- BiCa2SrN3 (Imm2): r2SCAN ρ_calc 4.67 g/cm³, energy above the lowest-energy combination of other phases 63 meV per atom, cohesive energy 4.03 eV atom⁻¹, total density of states (TDOS) at E_F 0.25 per eV per atom
- ReHgO3 (P4mm): r2SCAN+rVV10 ρ_calc 9.35 g/cm³, energy above the lowest-energy combination of other phases 85 meV per atom, cohesive energy 4.79 eV atom⁻¹, total density of states (TDOS) at E_F 0.21 per eV per atom
- Ru4Nb5B (C2/m): r2SCAN ρ_calc 9.57 g/cm³, energy above the lowest-energy combination of other phases 145 meV per atom, cohesive energy 6.63 eV atom⁻¹, total density of states (TDOS) at E_F 0.52 per eV per atom
- Mn6Co5LiSi12N24 (P1): r2SCAN ρ_calc 4.35 g/cm³, energy above the lowest-energy combination of other phases 41 meV per atom, cohesive energy 5.39 eV atom⁻¹, total density of states (TDOS) at E_F 0.23 per eV per atom
- ScNi3 (Pm-3m): r2SCAN+rVV10 ρ_calc 7.49 g/cm³, cohesive energy 5.10 eV atom⁻¹, total density of states (TDOS) at E_F 0.707 per eV per atom
- barium monogermanide (Cmcm), no spin: r2SCAN ρ_calc 5.27 g/cm³, cohesive energy 3.68 eV atom⁻¹, total density of states (TDOS) at E_F 0.226 per eV per atom
- Co8GeS8 (Fm-3m): r2SCAN ρ_calc 5.01 g/cm³, energy above the lowest-energy combination of other phases 160 meV per atom, cohesive energy 4.17 eV atom⁻¹, total density of states (TDOS) at E_F 0.89 per eV per atom
- MoLa2O6 (Ccce): r2SCAN ρ_calc 5.78 g/cm³, energy above the lowest-energy combination of other phases -56 meV per atom, cohesive energy 6.57 eV atom⁻¹
- YPSe3 (P-1): r2SCAN+rVV10 ρ_calc 4.76 g/cm³, energy above the lowest-energy combination of other phases 82 meV per atom, cohesive energy 4.27 eV atom⁻¹
- Cr22Cd7S40 (C2): r2SCAN ρ_calc 4.05 g/cm³, energy above the lowest-energy combination of other phases 30 meV per atom, cohesive energy 3.93 eV atom⁻¹
- AuNbN2 (R-3m): r2SCAN ρ_calc 9.87 g/cm³, energy above the lowest-energy combination of other phases 242 meV per atom, cohesive energy 5.33 eV atom⁻¹
- ZrCr2NiO6 (Pc): r2SCAN+U ρ_calc 5.75 g/cm³, energy above the lowest-energy combination of other phases 48 meV per atom